Simulation summary

r2SCAN+rVV10 predicts that K₃NaSn₂Se(211) in Fd3̄m (remark: perhaps lowered by a distortion) has a surface energy of 0.41 J/m2.
DFT-r2SCAN gives ScHfC in Pnma a density of 7.76 g/cm³, an energy above competing phases of 141 meV/atom, a cohesive energy of 6.59 eV/atom and a states at Fermi level of 0.41 per eV per atom.
DFT-r2SCAN predicts that Na₆Ti₁₄N₂₁ in P3̄ has a volume of 10.9 Å³/atom.
DFT-r2SCAN predicts that TaPd₂ in Immm has a formation energy of -0.46 eV/atom.
DFT-r2SCAN gives Ta₄Ir₅Al in P2/m an energy above competing phases of 59 meV/atom and a states at Fermi level of 0.49 per eV per atom.
DFT-r2SCAN gives InHf₄S₈(111) in F4̄3m a surface energy of 0.55 J/m2.
DFT-PBEsol predicts that Ta₁₁CrGe₂₄ in C222 has a volume of 15.7 Å³/atom.
DFT-r2SCAN predicts that BaAg(SO₄)₂ in C2/m has a calculated band gap of 0.87 eV.
r2SCAN+rVV10 predicts that Zr₃C(011̄3) in P3̄m1 has a surface energy of 1.90 J/m2.
r2SCAN+rVV10 predicts that Mg₄TeSe₃ in P4/nmm has a bulk modulus of 60 GPa.
r2SCAN+rVV10 predicts that RbSrBi in P4/nmm has a net magnetic moment of 0.00 μB/atom.
DFT-r2SCAN gives RbSc4As2Te3 in P-6m2 a net magnetic moment of 0.00 μB/atom.
r2SCAN+rVV10 predicts that Mg25SnSe27 in I4mm has a shear modulus of 44 GPa and a Young's modulus of 107 GPa.
RPA, on RPBE's structures gives the (001) surface of RhAuZn in Pmma (sites: 1) an adsorption energy of OH in the RPA of 1.13 eV.
DFT-r2SCAN gives CoIr14Ga16 in Fm-3m a net magnetic moment of 0.00 μB/atom.
DFT-r2SCAN predicts that Hf10Pt3B17 in Cmcm has a net magnetic moment of 0.00 μB/atom.